| formula | method | remark | result |
|---|---|---|---|
| S-substitutional Au in freestanding ML 2H-MoS$_{2}$ | rev-vdW-DF2 | not checked against measurements | formation energy when neutral (from fcc Au and α-S) 3.34 eV |
| vacant Se site in free-standing monolayer 2H-WSe$_{2}$ | HSE06 | not checked against measurements | formation energy for q = 0 with μ_Se = E(bulk Se) 2.91 eV; formation energy of the neutral defect under W-rich conditions 1.94 eV; formation energy of the neutral defect under Se-rich conditions 2.91 eV |
| S_W in freestanding 1L WS$_{2}$ (2H phase, biaxial strain ε = +2%) | r2SCAN+rVV10 | not checked against measurements | formation energy when neutral (from α-S and bcc W) 5.75 eV; formation energy of the neutral defect under W-rich conditions 7.00 eV; formation energy of the neutral defect under S-rich conditions 3.24 eV |